Calculated properties

A (132)-oriented surface of Ti3Ru2OsP3 (Pnma) was studied in r2SCAN+rVV10, where its surface energy σ equals 2.33 J m-2. Within DFT (r2SCAN), the (02-21) surface of Cs2Rb3KTa2O8 (R3) is found to have a surface energy σ of 0.28 J m-2. A (101)-oriented surface of Zr6N5 (C2/m) was studied in DFT (r2SCAN), where its surface energy σ equals 1.63 J m-2. The (010) surface of CsMnGaF7 (C2) was studied in DFT (r2SCAN), where its surface energy σ equals 0.41 J m-2. Within DFT (r2SCAN), a (11-1)-oriented surface of SrCa6Pd3O12 (C2) is found to have a surface energy σ of 0.95 J m-2. The (113) surface of Pd5GaAs (P4/mmm) was studied in DFT (r2SCAN), where its surface energy σ equals 1.38 J m-2. The (10-14) surface of DyNi3Al9 (R32) (no spin) was studied in DFT (r2SCAN), where its surface energy σ equals 1.77 J m-2. Within DFT (PBEsol), a (21-30)-oriented surface of Nb4BAs3 (P63/mmc) is found to have a surface energy σ of 2.51 J m-2. Within DFT (r2SCAN), a (101)-oriented surface of Y2BiSe4 (Imma) is found to have a surface energy σ of 0.28 J m-2. Within DFT (r2SCAN), a (013)-oriented surface of MgAlB4 (Immm) is found to have a surface energy σ of 2.07 J m-2. A (103)-oriented surface of BaPd2Sb2 (P4/nmm) was studied in DFT (r2SCAN), where its surface energy σ equals 0.65 J m-2. Within r2SCAN+rVV10, a (51-3)-oriented surface of Cs3TaSb8 (C2) is found to have a surface energy σ of 0.19 J m-2. Within DFT (r2SCAN), a (112)-oriented surface of Ca2AlSbO6 (P21/c) is found to have a surface energy σ of 1.57 J m-2. A (20-23)-oriented surface of calcium monoselenide (CaSe) (P63/mmc) was studied in DFT (r2SCAN), where its surface energy σ equals 0.71 J m-2. Within DFT (r2SCAN), a (11-20)-oriented surface of Na2LiTaNb2O6 (P3m1) is found to have a surface energy σ of 2.10 J m-2. Within DFT (r2SCAN), the (112) surface of LuZrHgIn5 (P4/mmm) is found to have a surface energy σ of 0.69 J m-2. Within DFT (r2SCAN), a (110)-oriented surface of delta-zirconium(II) hydride is found to have a surface energy σ of 1.58 J m-2. A (211)-oriented surface of MgNb2Si2 (P4/mbm) was studied in DFT (r2SCAN), where its surface energy σ equals 1.95 J m-2. The (20-21) surface of Sr3In4Ga2As6 (P63mc) was studied in DFT (r2SCAN) (remark: may be polar), where its surface energy σ equals 0.70 J m-2. A (10-17)-oriented surface of nitratine (nitrate of soda) (R-3c) was studied in DFT (r2SCAN), where its surface energy σ equals 0.26 J m-2. A (100)-oriented surface of ordered In0.25Al0.75P (Pmn21) was studied in DFT (r2SCAN), where its surface energy σ equals 0.86 J m-2. Within r2SCAN+rVV10, a (010)-oriented surface of Na4Pd2TeSe2S (Cm) is found to have a surface energy σ of 0.88 J m-2. Within DFT (r2SCAN), a (013)-oriented surface of MgSnSbAs (I212121) is found to have a surface energy σ of 0.58 J m-2. Within r2SCAN+U, a (100)-oriented surface of Lu2MoO6 (C2/c) is found to have a surface energy σ of 1.04 J m-2. A (001)-oriented surface of ordered Hf0.875Ti0.125O2 (P1) was studied in DFT (r2SCAN), where its surface energy σ equals 1.51 J m-2. The (331) surface of PaB12 (Fm-3m) was studied in DFT (r2SCAN), where its surface energy σ equals 3.29 J m-2. A (221)-oriented surface of Mo3Ir (Pm-3n) was studied in DFT (PBEsol), where its surface energy σ equals 3.24 J m-2. Within r2SCAN+rVV10, a (10-10)-oriented surface of Pb3SbTe2 (P-3m1) is found to have a surface energy σ of 0.39 J m-2. Within r2SCAN+rVV10, a (301)-oriented surface of vanadium antimonate (VSbO4) (I41/amd) (remark: perhaps lowered by a distortion) is found to have a surface energy σ of 0.29 J m-2. Within DFT (r2SCAN), a (20-21)-oriented surface of ScPtIn (P-62m) is found to have a surface energy σ of 1.32 J m-2. Within r2SCAN+rVV10, a (11-20)-oriented surface of TlHg3Cd3GeAs3S12 (R3) (remark: may be polar) is found to have a surface energy σ of 0.54 J m-2. Within r2SCAN+rVV10, a (210)-oriented surface of pyrite-type zinc diselenide is found to have a surface energy σ of 0.45 J m-2.